Simulation summary

According to transition-state theory on rev-vdW-DF2//r²SCAN+rVV10 (no better than guessing on published processes), the initial uptake of bis(ethylcyclopentadienyl)ruthenium with no inhibitor on amorphous WO3 with 4.1 OH per nm² (a model of tungsten's native oxide) versus methylated amorphous SiO2 (a model of SiOCH), with 2.8 Si-CH3 and 1.4 OH per nm² (precursor at 10 Pa) (remark: this method missed its lab check on sticking probabilities; first steps on ideal surfaces, not a film's selectivity; one patch of a glass that a learned potential made; the slab may have a lower form; this approach missed its lab check on selectivity; uptake on SiOCH may be too high; uptake on oxidised W may be too low) has an orders of magnitude in uptake-rate ratio, oxidized W over SiOCH, at 250 °C of 9.6 and an orders of magnitude in uptake-rate ratio, oxidized W over SiOCH, at 350 °C of 8.2.